Simulation summary

According to PBEsol on HSE06 geometries, a B–S defect pair (B_Si–S_Si) in c-elemental silicon (charge 0, spin 1/2, about C3v symmetry, nucleus: Si with 4 Si at 2.35 to 2.36 Å, 3.41 Å from the atom with the most spin, mean of 3 alike) (remark: probably depends on the cell's size) has a net spin on the atom (in its Voronoi cell) of 0.018 electrons.